First-principles data

| compound | symmetry | method | remark | E_form [eV atom⁻¹] |
|---|---|---|---|---|
| TaNbCN | R3m | WC | doubtful: it includes the strain energy of another functional's geometry | -0.9 |